When Na at the C position in zincblende silicon carbide (+2 charge state, 1 unpaired spin, Na displaced from the lattice site on relaxation, without phonon-carrier scattering) is calculated with PBEsol (partly with r2SCAN force constants) + T-matrix and Boltzmann transport (remark: the same calculation in r2SCAN missed its lab check on dopants that give free carriers; the defect's scattering is probably a little low; leaves out scattering by the defect's spin or reorientation; from a small supercell, whose images affect the defect strongly; rough, as an atom is too loosely held to be harmonic), the lattice thermal conductivity at 300 K (1e17 defects/cm³) is 480 W/(m K), the lattice thermal conductivity at 300 K (1e18 defects/cm³) is 459 W/(m K), the lattice thermal conductivity at 300 K (1e19 defects/cm³) is 350 W/(m K) and the lattice thermal conductivity at 300 K (1e20 defects/cm³) is 164 W/(m K).